Simulation summary

Task: estimate the r²SCAN result for ScNb2O6 (space group #136).
Answer: mean atomic volume 11.9 A^3/atom

Q: What does Boltzmann equation in the hybrid HSE06 give for CuGeAsS (space group #31) (temperature: 300)?
A: The average lattice thermal conductivity at 300 K from the Boltzmann transport equation (HSE06) is 8.30 W/(m·K), the HSE06 lattice thermal conductivity along the least conductive direction at 300 K is 7.09 W/(m·K), the ratio of largest to smallest principal lattice thermal conductivity at 300 K from the phonon Boltzmann equation at the HSE06 level is 1.35, the mean relative phonon linewidth at 300 K (BTE, HSE06) is 1.96 % and the off-diagonal fraction κOD/κL at 300 K from phonon Boltzmann transport at the HSE06 level is 1.43 %.